Ti3Mn4Sb (Im-3m) by DFT (r2SCAN) → shear elastic modulus 28 GPa, tensile modulus 71 GPa
NiPd8Be7 (Pm-3m) by DFT (r2SCAN) → shear elastic modulus 66.1 GPa, tensile modulus 178 GPa
Zr4PtSi4 (Amm2) by DFT (r2SCAN) → shear elastic modulus 99 GPa, tensile modulus 248 GPa
CaCu3Al2Os2O12 (Pn-3), no spin by r2SCAN+U → shear elastic modulus 112 GPa, tensile modulus 289 GPa
VCr3Al2 (P-3m1) by DFT (r2SCAN) → shear elastic modulus 104 GPa, tensile modulus 243 GPa
TaNi4CuZn3Ga (R3m) by DFT (r2SCAN) → shear elastic modulus 35.7 GPa, tensile modulus 100 GPa
Tl3In2O5(OH)5 (Pm) by r2SCAN+rVV10 → shear elastic modulus 47 GPa, tensile modulus 125 GPa
delafossite copper(I) ferrite by r2SCAN+U → shear elastic modulus 50 GPa, tensile modulus 135 GPa
VMo2MnB8 (R3m) by DFT (r2SCAN) → shear elastic modulus 216 GPa, tensile modulus 513 GPa
Co8Sn (R-3) by DFT (r2SCAN) → shear elastic modulus 74 GPa, tensile modulus 194 GPa
ZrNb2Fe4Co (R3m) by DFT (r2SCAN) → shear elastic modulus 76 GPa, tensile modulus 196 GPa
La4Co2Sn5 (C2/m) by DFT (r2SCAN) → shear elastic modulus 36 GPa, tensile modulus 91 GPa
NiCrO2 (P2_1/m) by r2SCAN+U → shear elastic modulus 65 GPa, tensile modulus 173 GPa
LaY2Ti4N8 (I4/mmm) by DFT (r2SCAN) → shear elastic modulus 64 GPa, tensile modulus 169 GPa
Fe2RhAl3 (C2/m) by DFT (r2SCAN) → shear elastic modulus 80 GPa, tensile modulus 202 GPa
Cs3Sb2Br6Cl3 (P-3m1) by r2SCAN+rVV10 → shear elastic modulus 9 GPa, tensile modulus 23 GPa
La2FeTiPN3 (P4/nmm) by DFT (r2SCAN) → shear elastic modulus 71 GPa, tensile modulus 176 GPa
Mg5Fe2O8 (P-3m1) by DFT (r2SCAN) → shear elastic modulus 62 GPa, tensile modulus 154 GPa
Tl2TeO6 (P2/c) by r2SCAN+rVV10 → shear elastic modulus 41 GPa, tensile modulus 110 GPa
CaMnO3 (Pnma) by DFT (r2SCAN) → shear elastic modulus 114 GPa, tensile modulus 288 GPa
hexagonal MnPtGa by DFT (r2SCAN) → shear elastic modulus 49 GPa, tensile modulus 132 GPa
NiWO4 (P2/c) by r2SCAN+U → shear elastic modulus 75 GPa, tensile modulus 196 GPa
CsBaSi2NH6F22 (P1) by DFT (r2SCAN) → shear elastic modulus 4 GPa, tensile modulus 11 GPa
Sm2MoMn3Ge4 (P-4m2) by DFT (r2SCAN) → shear elastic modulus 54 GPa, tensile modulus 137 GPa
Mg2Nb3VN6 (P6_3/mcm) by DFT (r2SCAN) → shear elastic modulus 182 GPa, tensile modulus 439 GPa
NiAs-type CuSn (P6_3/mmc) by DFT (r2SCAN) → shear elastic modulus 41.8 GPa, tensile modulus 109 GPa
Cu7Co17O32 (P-4m2) by r2SCAN+U → shear elastic modulus 89 GPa, tensile modulus 233 GPa
Cu3Co3Se8 (R-3m) by DFT (r2SCAN) → shear elastic modulus 33 GPa, tensile modulus 88 GPa
Hf2Zr2Mn3 (P6/mmm) by DFT (r2SCAN) → shear elastic modulus 53 GPa, tensile modulus 133 GPa
trizinc bis(orthophosphate) (Fdd2) by DFT (r2SCAN) → shear elastic modulus 23 GPa, tensile modulus 56 GPa
Na2SnRuO6 (P2_1/c) by DFT (r2SCAN) → shear elastic modulus 82 GPa, tensile modulus 205 GPa
Fe3Ni2Si3 (P63/mcm) by DFT (r2SCAN) → shear elastic modulus 86 GPa, tensile modulus 224 GPa